Compound & System & Method & Remark & Result \\
\hline
dissociation of adsorbed CH3CH2CH2CH3 into CH3CH2CH2CH2* and H* on Si-terminated NbSi2(10-12) & - & harmonic transition-state theory on optB88-vdW//rev-vdW-DF2 & the same calculation in rev-vdW-DF2 missed its lab check on barriers; the surface itself rearranges & log10 of the forward rate constant in s⁻¹ at 200 °C -0.7; log10 of the forward rate constant in s⁻¹ at 300 °C 1.5; log10 of the forward rate constant in s⁻¹ at 400 °C 3.0; lg(k_rev/s⁻¹) at 300 °C, site-normalised, unit coverages 0.2; log10 of the reaction probability per incident gas molecule at 300 °C -9.9 \\
Al–F bond cleavage (Al(CH3CH(CH2)CH3)2F* → Al(CH3CH(CH2)CH3)2* + F*) on the Al/Ni termination of NiAl(110) & - & harmonic transition-state theory on optB88-vdW//rev-vdW-DF2 & the same calculation in rev-vdW-DF2 missed its lab check on barriers; no saddle was found on the path & log10 of the forward rate constant in s⁻¹ at 200 °C 7.4; log10 of the forward rate constant in s⁻¹ at 300 °C 8.7; log10 of the forward rate constant in s⁻¹ at 400 °C 9.6; log10 of the reaction probability per incident gas molecule at 300 °C 0.0 \\
reaction Ni(Me-amd)* + O* → Ni(CH3NC(CH3)NCH2)* + OH* on Ni(111) & Me-amd: N,N'-dimethylacetamidinate & harmonic transition-state theory on rev-vdW-DF2 & this method missed its lab check on barriers & lg(kf/s⁻¹) at 200 °C, site-normalised, unit coverages 1.6; lg(kf/s⁻¹) at 300 °C, site-normalised, unit coverages 3.6; lg(kf/s⁻¹) at 400 °C, site-normalised, unit coverages 4.9; lg(k_rev/s⁻¹) at 300 °C, site-normalised, unit coverages 2.6 \\
AlH(CH3)2F* decomposition to AlH(CH3)F* + CH3* on an Al-terminated γ-TiAl(110) slab & - & harmonic transition-state theory on rev-vdW-DF2 & this method missed its lab check on barriers; further bonds break past the saddle & log10 of the forward rate constant in s⁻¹ at 200 °C 9.0; log10 of the forward rate constant in s⁻¹ at 300 °C 9.4; log10 of the forward rate constant in s⁻¹ at 400 °C 9.6; lg(k_rev/s⁻¹) at 300 °C, site-normalised, unit coverages 8.7 \\
the reaction cyclo[CH(SiH)CHCHCHCH]* → cyclo[CH(Si)CHCHCHCH]* + H* on Si-terminated MnP-type RhSi(011) (axes b < a < c) & - & harmonic transition-state theory on r²SCAN+rVV10//rev-vdW-DF2 & the same calculation in rev-vdW-DF2 missed its lab check on barriers & log10 of the forward rate constant in s⁻¹ at 200 °C 8.0; log10 of the forward rate constant in s⁻¹ at 300 °C 8.9; log10 of the forward rate constant in s⁻¹ at 400 °C 9.6; lg(k_rev/s⁻¹) at 300 °C, site-normalised, unit coverages 11.8 \\
the reaction C2H6* → C2H5* + H* on Al/Sc-terminated Al3Sc(111) & - & harmonic transition-state theory on r²SCAN+rVV10//rev-vdW-DF2 & the same calculation in rev-vdW-DF2 missed its lab check on barriers & log10 of the forward rate constant in s⁻¹ at 200 °C -0.7; log10 of the forward rate constant in s⁻¹ at 300 °C 1.5; log10 of the forward rate constant in s⁻¹ at 400 °C 3.1; lg(k_rev/s⁻¹) at 300 °C, site-normalised, unit coverages 2.3; log10 of the reaction probability per incident gas molecule at 300 °C -10.3 \\
the reaction SiF2CH3* → CH3* + SiF2* on Ru/Si-terminated CsCl-type RuSi(110) & - & harmonic transition-state theory on rev-vdW-DF2 & this method missed its lab check on barriers & log10 of the forward rate constant in s⁻¹ at 200 °C 2.1; log10 of the forward rate constant in s⁻¹ at 300 °C 3.9; log10 of the forward rate constant in s⁻¹ at 400 °C 5.2; lg(k_rev/s⁻¹) at 300 °C, site-normalised, unit coverages 8.0 \\
the reaction MoO2(C2H5)Br* → MoO2Br* + C2H5* on Mo(110) & - & harmonic transition-state theory on r²SCAN+rVV10//rev-vdW-DF2 & the same calculation in rev-vdW-DF2 missed its lab check on barriers & log10 of the forward rate constant in s⁻¹ at 200 °C 7.2; log10 of the forward rate constant in s⁻¹ at 300 °C 8.2; log10 of the forward rate constant in s⁻¹ at 400 °C 9.0; lg(k_rev/s⁻¹) at 300 °C, site-normalised, unit coverages 5.8 \\
loss of one H atom from adsorbed CCHCH2CHCCH2CH2CHO to the Ir(111) surface, leaving CCHCH2CHCCH2CH2CO* and H* & - & harmonic transition-state theory on rev-vdW-DF2 & this method missed its lab check on barriers & log10 of the forward rate constant in s⁻¹ at 200 °C 12.5; log10 of the forward rate constant in s⁻¹ at 300 °C 12.6; log10 of the forward rate constant in s⁻¹ at 400 °C 12.7; lg(k_rev/s⁻¹) at 300 °C, site-normalised, unit coverages 4.1 \\
the reaction MoO(OH)Cl2* → MoO2Cl2* + H* on Mo/N-terminated β-Mo2N(001) & - & harmonic transition-state theory on optB88-vdW//rev-vdW-DF2 & the same calculation in rev-vdW-DF2 missed its lab check on barriers & log10 of the forward rate constant in s⁻¹ at 200 °C 2.6; log10 of the forward rate constant in s⁻¹ at 300 °C 4.3; log10 of the forward rate constant in s⁻¹ at 400 °C 5.6; lg(k_rev/s⁻¹) at 300 °C, site-normalised, unit coverages -2.0 \\
dissociation of adsorbed Ta(C2H5)Cl4 into adsorbed TaCl4 and C2H5 on the Al-terminated Al3Ta(110) surface & - & harmonic transition-state theory on rev-vdW-DF2 & this method missed its lab check on barriers & log10 of the forward rate constant in s⁻¹ at 200 °C 8.9; log10 of the forward rate constant in s⁻¹ at 300 °C 9.6; log10 of the forward rate constant in s⁻¹ at 400 °C 10.1 \\
the reaction CHNCH* → HCN* + CH* on Al/Ir-terminated IrAl(110) & - & harmonic transition-state theory on rev-vdW-DF2 & this method missed its lab check on barriers & log10 of the forward rate constant in s⁻¹ at 200 °C -1.6; log10 of the forward rate constant in s⁻¹ at 300 °C 1.0; log10 of the forward rate constant in s⁻¹ at 400 °C 2.8; lg(k_rev/s⁻¹) at 300 °C, site-normalised, unit coverages 3.7 \\
the reaction MoO2Cl2* → MoOCl2* + O* on Si-terminated tetragonal MoSi2(112) precovered with 8.1 Cl per nm² & 1.24 nm² cell & harmonic transition-state theory on r²SCAN+rVV10//rev-vdW-DF2 & the same calculation in rev-vdW-DF2 missed its lab check on clean surfaces' barriers; the surface itself rearranges; the layer rearranges into a higher form than its reference, and a lower one may exist; it may split as it lands; the layer has a lower arrangement that the search missed; may include a further rebuilding of the surface; may be too fast, as any rise to the separated fragments isn't counted & log10 of the forward rate constant in s⁻¹ at 200 °C 11.7; log10 of the forward rate constant in s⁻¹ at 300 °C 11.9; log10 of the forward rate constant in s⁻¹ at 400 °C 12.1 \\
reaction of adsorbed WOF4 with adsorbed H to form adsorbed WOF3 and adsorbed HF on the Si-terminated (112) surface of WSi2 in the tetragonal structure & - & harmonic transition-state theory on r²SCAN+rVV10//rev-vdW-DF2 & the same calculation in rev-vdW-DF2 missed its lab check on barriers & lg(kf/s⁻¹) at 200 °C, site-normalised, unit coverages -3.3; lg(kf/s⁻¹) at 300 °C, site-normalised, unit coverages -0.5; lg(kf/s⁻¹) at 400 °C, site-normalised, unit coverages 1.5; lg(k_rev/s⁻¹) at 300 °C, site-normalised, unit coverages -4.7 \\
dissociation of adsorbed CH3N into CH2N* and H* on Si-terminated CoSi2(111) & - & harmonic transition-state theory on optB88-vdW//rev-vdW-DF2 & the same calculation in rev-vdW-DF2 missed its lab check on barriers & log10 of the forward rate constant in s⁻¹ at 200 °C 5.9; log10 of the forward rate constant in s⁻¹ at 300 °C 7.0; log10 of the forward rate constant in s⁻¹ at 400 °C 7.7; lg(k_rev/s⁻¹) at 300 °C, site-normalised, unit coverages 5.6 \\
the reaction Ru(CH3C(CH2)CH3)Cl3* → RuCl3* + CH3C(CH2)CH3* on Al-terminated RuAl(100) & - & harmonic transition-state theory on RPBE//rev-vdW-DF2 & only an estimate, as no saddle converged & log10 of the forward rate constant in s⁻¹ at 200 °C 7.4; log10 of the forward rate constant in s⁻¹ at 300 °C 8.8; log10 of the forward rate constant in s⁻¹ at 400 °C 9.8 \\
the reaction SiHF* → SiH* + F* on Rh(111) & - & harmonic transition-state theory on rev-vdW-DF2 & this method missed its lab check on barriers & log10 of the forward rate constant in s⁻¹ at 200 °C 0.6; log10 of the forward rate constant in s⁻¹ at 300 °C 2.7; log10 of the forward rate constant in s⁻¹ at 400 °C 4.2; lg(k_rev/s⁻¹) at 300 °C, site-normalised, unit coverages 11.5 \\
surface reaction cyclo[C(CH2CH3)(SiCl3)CHCHCHCH](ads) → EtCp(ads) + SiCl3(ads) on NiSi(111) with mixed Ni/Si termination & - & harmonic transition-state theory on RPBE//rev-vdW-DF2 & a lower path, on which other bonds change too, may exist & log10 of the forward rate constant in s⁻¹ at 200 °C -1.0; log10 of the forward rate constant in s⁻¹ at 300 °C 1.9; log10 of the forward rate constant in s⁻¹ at 400 °C 4.0; lg(k_rev/s⁻¹) at 300 °C, site-normalised, unit coverages -10.1; log10 of the reaction probability per incident gas molecule at 300 °C -17.9 \\
the reaction SiBrCl2* → SiCl2* + Br* on Si-terminated Mo5Si3(110) & - & harmonic transition-state theory on RPBE//rev-vdW-DF2 & - & log10 of the forward rate constant in s⁻¹ at 200 °C 11.7; log10 of the forward rate constant in s⁻¹ at 300 °C 11.9; log10 of the forward rate constant in s⁻¹ at 400 °C 12.0; lg(k_rev/s⁻¹) at 300 °C, site-normalised, unit coverages 3.0 \\
H atom transfer from adsorbed HCHO to the Si-terminated C54-TiSi2(111) surface, leaving HCO* & - & harmonic transition-state theory on optB88-vdW//rev-vdW-DF2 & the same calculation in rev-vdW-DF2 missed its lab check on barriers & log10 of the forward rate constant in s⁻¹ at 200 °C 3.9; log10 of the forward rate constant in s⁻¹ at 300 °C 5.5; log10 of the forward rate constant in s⁻¹ at 400 °C 6.6; lg(k_rev/s⁻¹) at 300 °C, site-normalised, unit coverages 6.7; log10 of the reaction probability per incident gas molecule at 300 °C -0.1 \\
CNH2(ads) → NH2(ads) + C(ads) on Co(0001) & - & harmonic transition-state theory on optB88-vdW//rev-vdW-DF2 & the same calculation in rev-vdW-DF2 missed its lab check on barriers & log10 of the forward rate constant in s⁻¹ at 200 °C -4.7; log10 of the forward rate constant in s⁻¹ at 300 °C -1.7; log10 of the forward rate constant in s⁻¹ at 400 °C 0.3; lg(k_rev/s⁻¹) at 300 °C, site-normalised, unit coverages 2.2 \\
Mo(CH3NCH2)* → Mo* + CH3NCH2* on the Si-terminated (110) surface of Mo3Si & - & harmonic transition-state theory on optB88-vdW//rev-vdW-DF2 & the same calculation in rev-vdW-DF2 missed its lab check on barriers & log10 of the forward rate constant in s⁻¹ at 200 °C 1.8; log10 of the forward rate constant in s⁻¹ at 300 °C 3.7; log10 of the forward rate constant in s⁻¹ at 400 °C 5.1; lg(k_rev/s⁻¹) at 300 °C, site-normalised, unit coverages 7.9 \\
dissociation of adsorbed SiCl2 into SiCl* and Cl* on Si-terminated NiSi2(111) & - & harmonic transition-state theory on r²SCAN+rVV10//rev-vdW-DF2 & the same calculation in rev-vdW-DF2 missed its lab check on barriers & log10 of the forward rate constant in s⁻¹ at 200 °C 10.4; log10 of the forward rate constant in s⁻¹ at 300 °C 10.7; log10 of the forward rate constant in s⁻¹ at 400 °C 11.0; lg(k_rev/s⁻¹) at 300 °C, site-normalised, unit coverages 8.0; log10 of the reaction probability per incident gas molecule at 300 °C 0.0 \\
the reaction H2O* + O* → 2 OH* on Ru(10-15) & - & harmonic transition-state theory on optB88-vdW//rev-vdW-DF2 & the same calculation in rev-vdW-DF2 missed its lab check on barriers; the barrier may be too low, as DFT didn't follow the whole path & lg(kf/s⁻¹) at 200 °C, site-normalised, unit coverages 7.9; lg(kf/s⁻¹) at 300 °C, site-normalised, unit coverages 8.5; lg(kf/s⁻¹) at 400 °C, site-normalised, unit coverages 8.9; lg(k_rev/s⁻¹) at 300 °C, site-normalised, unit coverages 5.0 \\